First-principles data

Formula  Symmetry  System  Method  Result
Au$_{2}$CdTe$_{2}$  No. 11  on the lattice of In2CdTe2  DFT-r2SCAN  density of states within about 0.2 eV of the Fermi energy 0.667 states/eV per atom
Cr$_{4}$Hf$_{2}$MoTa  No. 47  -  N12  density of states within about 0.2 eV of the Fermi energy 1.144 states/eV per atom
GeNiV  No. 187  +3% shear strain between [0001] and [1-100]  SCAN  density of states within about 0.2 eV of the Fermi energy 1.002 states/eV per atom; average electron speed at the Fermi level 1.897 10⁵ m/s
TiNb4C4  I4/m  -2% uniaxial strain along [110]  TPSS  density of states within about 0.2 eV of the Fermi energy 0.452 states/eV per atom